DFT results

GGA-PBEsol gives AlSc3Ru2 in #123 (in the unit cell of MgSc3Ru2) a phonon-limited resistivity at 300 K of 11.4 μΩ cm.